PBEsol run on Ni₄PtCo₂Fe in No. 123 finished: DOS within ~0.4 eV of E_F = 1.147 states/eV per atom, electron spin polarization in an energy window around E_F = -59.80 %, highest spin magnetic moment among all atomic sites = 2.805 μB
r2SCAN+SOC run on CuPt₃Ca₂As₄ in No. 115, V(As)⁰ (site 1 of 3), 30-atom supercell, referenced to the pure elements (remark: doubtful: it includes the strain energy of another functional's geometry) finished: formation enthalpy = 0.67 eV